Simulation summary

reaction Ru(Me-amd)2* → Ru(Me-amd)* + Me-amd* on Ru(0001), Me-amd: N,N'-dimethylacetamidinate; RPBE//rev-vdW-DF2 (remark: the top lies below the separated reactants or products); activation barrier from the adsorbed reactant: -0.27 eV
cobalt–CH₃CH(CH₃)NC(CH₃)NC(CH₃)CH₃ fragment on the Co/Si-terminated CoSi(100) surface; RPBE//rev-vdW-DF2 (remark: the same calculation in rev-vdW-DF2 missed its lab check); formation energy (against Co(s), CH4(g), NH3(g) and H2(g)): 9.06 eV
single Ta atom on freestanding 1T-HfS₂ monolayer with two S vacancies at nearest sites on opposite faces, at the energy maximum along the penetration reaction coordinate; r2SCAN+rVV10; distance from the sheet's mid-plane: 0.01 Å; Bader charge of Ta: 0.04 e; shortest Ta-S distance: 2.46 Å; shortest Ta-Hf distance: 2.56 Å; deformation energy of the sheet: 1.98 eV
gaseous MgFCl, name: chlorofluoromagnesium; ωB97X-D3(BJ); harmonic wavenumber (mode 1 of 4 in ascending order): 135 cm-1; harmonic wavenumber (mode 2 of 4 in ascending order): 141 cm-1; harmonic wavenumber (mode 3 of 4 in ascending order): 408 cm-1; harmonic wavenumber (mode 4 of 4 in ascending order): 793 cm-1